First-principles data

1. BN, sheet: RPBE average two-dimensional elastic modulus E_2D 275.1 N/m
2. Be (No. 194): PBEsol lattice parameter along the a axis 2.261 Å, unit-cell edge length c 3.551 Å, ρ 1.903 g/cm³, mean nearest-neighbor separation 2.204 Å [measured: a = 2.27, c = 3.59 Å (hexagonal), density 1.8 g/cm³ (hcp, 293 K)]
3. Th3Tl5 (No. 63), under biaxial strain of -0.5% in the (001) plane: MACE-MPA-0 (machine-learned potential) energy relative to the unstrained structure 0.462 meV per atom, average in-plane stress (tensile positive) -0.526 GPa
4. SnMoS4 (No. 187), uniaxial strain ε = +4.5% along [0001]: PBE+D3(BJ) (remark: doubtful: the gap is so narrow that the bands may be crossed or inverted) calculated energy gap 0.1 eV
5. SrAl2ZrO6 (No. 44): PBE calculated energy gap 3.5 eV
6. Mg3Al2N4 (No. 15): PBE conduction-band effective mass 0.26 mₑ
7. TiTaMo4 (No. 38), uniaxial strain ε = +0.8% along [001]: PBE V/N 16 Å³/atom
8. ordered Al0.25Ga0.75P (No. 215), ε_biax = +2.4% in the (001) plane, all other strains zero: PBE hole eff. mass (directional harmonic avg.) 0.207 mₑ, energy relative to the unstrained structure 13.08 meV per atom, average in-plane stress (tensile positive) 3.955 GPa